Computed values

| Crystal | Space group | System | Theory | Remark | Result |
|---|---|---|---|---|---|
| Ga7P3AsSb3 | Cm | neutral O interstitial, 42-atom cell, from the pure elements | N12 | doubtful: it includes the strain energy of another functional's geometry | defect formation energy -2.2 eV |
| W2MoSe2Te4 | P-6m2, hexagonal | neutral Se antisite on the Mo site, 36-atom supercell | LAK | doubtful | net spin moment of the cell 0.319 μB; largest spin moment on one atom 0.646 μB |
| Ba2Pt3 | - | film, in (110) orientation,, ~7 Å thick, outermost Pt replaced by Pd | rev-vdW-DF2 | - | calculated band gap 0.0 eV |
| Y3GaSe2 | Immm | (010) surface, 8.6 Å film | r2SCAN+rVV10 | - | work function 3.4 eV |
| LaZn5Ga7 | C2, monoclinic | neutral La antisite on the Ga site (next to 7 Ga, 1 La and 6 Zn), pure-element reservoirs, 26-atom supercell | PET-OMAD-S (machine-learned potential) | - | defect formation energy -0.6 eV |
| HfPdCuGa | F-43m | (110) surface, 4.4 Å film | r²SCAN | - | surface energy 1.6 J/m² |
| beta-KP2SbSe6 | P21, monoclinic | Ba substitutional on K, substitution level 1/4 | PBE0 | - | calculated gap between filled and empty levels 1.569 eV; net spin moment of the cell 1 μB; largest spin moment on one atom 0.346 μB |
| Ac2O3 | P-3m1 | N substituting for O (6-fold site), 1 in 27 | r2SCAN+D3(BJ)-ATM | - | net spin moment of the cell 1 μB; largest spin moment on one atom 0.853 μB |
| BeZnSe2 (100) surface | Pmn21, orthorhombic | t_film = 9.5 Å | r2SCAN+rVV10 | doubtful: it includes the strain energy of another functional's geometry | surface energy 0.6 J/m² |
| LuH2O2Cl | P21/m, monoclinic | neutral Cl-site vacancy, 24-atom supercell | HSE | - | calculated widest gap near the Fermi level 4.167 eV; calculated gap between filled and empty levels 0.649 eV; net spin moment of the cell 1 μB; largest spin moment on one atom 0.050 μB |
| Ba4SbTe2Br | I4/mmm, tetragonal | - | r²SCAN | - | lattice constant a 7.002 Å; lattice constant c 14.13 Å |
| MnFe5Ni6 | C2/m | (100) surface, 12.2 Å film | PET-OMat-S (machine-learned potential) | - | surface energy 2.1 J/m² |
| CuRh2O4 | Fd-3m, cubic | neutral Cu-site vacancy, 28-atom supercell | r²SCAN | - | density of states within about 0.4 eV of the Fermi level 0.669 states/eV per atom; spin polarisation near the Fermi level -48.56 %; net spin moment of the cell 4.99 μB; largest spin moment on one atom 0.420 μB |
| RuTlF6 (11-20) surface | R-3m, rhombohedral | t_film = 15.5 Å | SCAN+rVV10 | - | largest spin moment on one atom 2.145 μB |
| BaYb2NiO5 (100) surface | Immm, orthorhombic | t_film = 3.7 Å | DFT-LDA | doubtful: it includes the strain energy of another functional's geometry | surface energy 1.3 J/m² |
| Ag5Zn2Ga4 | C2/m | (110) surface, 9.0 Å film | GGA-PBEsol | - | work function 4.2 eV |